| compound | system | functional | remark | result |
|---|---|---|---|---|
| ZnF2(110) | reaction Zn* + 2 F* + Hacac(g) → Zn vacancy + ZnF(acac)(g) + HF(g) at a top Zn atom (originally bonded to 5 F), 1.65 nm² slab cell | ωB97M-V//r2SCAN+rVV10 | r2SCAN+rVV10 missed its lab check on which materials etch | overall energy of reaction per atom etched 3.27 eV |
| surface-hydroxylated (0001) α-Al2O3 (areal density of bridging OH = 15.3 nm⁻²) | C atom (in C6H15O3Si; bonded to 2 H, O and C; one of 3 alike) of the adsorbed product of the step O-H* + Si(OEt)4 → O-Si(OEt)3* + EtOH, 0.73 nm⁻² coverage | r2SCAN ΔSCF on r2SCAN+rVV10 geometries | its lab check passed, but had no case like this; the product may have lower forms | C 1s core-electron binding energy (CEBE) from the adsorbate-free substrate's vacuum level on a scale anchored to one measured line 291.33 eV |
| interstitial H in amorphous Ga-Zn oxide (Ga:Zn = 1:1) | 162-atom sample no. 7 | DD-PBE0 + transition-state theory with r2SCAN prefactors | a learned potential made the glass; the activation energy is too high, to judge by measurements | activation energy Ea for diffusion of the defect with charge +1 between 100 and 400 °C 1.33 eV; common logarithm of the pre-exponential diffusion constant D₀ in cm² s⁻¹, charge state +1, 100 to 400 °C -1.2 |
| gas-phase ion-pair formation e⁻ + YCl2(OiPr) → YCl2⁻ + OiPr⁺ (rearranged) + e⁻ | - | ωB97M-V//ωB97X-D3(BJ) | not checked against measurements | thermodynamic threshold (T = 0 K) 9.11 eV |
| non-crystalline In-Ga oxide of metal composition In:Ga = 3:1 | In atom (bonded to 6 O; to 7 O without the defect; 2.49 Å from the defect) at interstitial H (charge +1; as a hydroxyl; nearest metals Ga at 2.4 Å, In at 2.5 Å, Ga at 2.5 Å, In at 2.5 Å and In at 2.6 Å) | LAK on r2SCAN geometries | such values missed their lab check, which had only other elements; a learned potential made the glass; the structure isn't a minimum in HSE06 | QCC C_Q for In-115 -234 MHz |
| GaN | complex formed by a beryllium-for-gallium substitution and hydrogen at an interstitial site, charge 0, C3v symmetry, local vibrational mode: the 3rd highest of 5, in a phonon gap | r²SCAN | its lab check passed, but had no case like this | Δω_harm (H→D at the defect) -5.5 1/cm; harmonic H/D frequency ratio with the defect's H replaced by D 1.011; ν_harm(¹⁵N) − ν_harm(¹⁴N) for substitution of one N at a distance of 1.01 Å from the defect H -6.8 1/cm |
| β-Si3N4(0001) with 6.0 NH2 and 6.0 NH per nm² | band of the skeletal bend at C bonded to three C and Hf (mixed with the skeletal bend at CH bonded to two C and Hf; the lower in wavenumber of 2 such; 4 modes per cell) at the reacting site after the step N-H* + Hf(MeCp)2Me(OMe) → N-Hf(MeCp)2(OMe)* + CH4, 1.5 nm² cell | GGA-PBEsol | such values missed their lab check in r2SCAN+rVV10; the product may have lower forms; less sure, as it couples to atoms that were held | intensity-weighted harmonic frequency ΣI_iω_i/ΣI_i 332 1/cm |
| melt-quenched amorphous InGaZnO4 (quench rate 3 K/ps) | Ga atom (bonded to 5 O at 1.86 to 2.04 Å), no defects, quench #7 | r²SCAN | such values missed their lab check; a learned potential made the glass | quadrupole interaction constant C_Q of the ⁷¹Ga nucleus -13.0 MHz; quadrupole asymmetry parameter η 0.77 |